First-principles data

* InAl7N8 (Cm), Sc replacing Al (Sc_Al), chemically ordered alloy, 2a site, 4 N neighbors, mean bond length 1.91 Å: r2SCAN distance from the Sc atom to its nearest neighbour, N (charge +1) 2.06 Å, displacement of the Sc atom from the lattice site (charge +1) 0.06 Å, distance from the Sc atom to its nearest neighbour, N (charge 0) 2.05 Å, displacement of the Sc atom from the lattice site (charge 0) 0.04 Å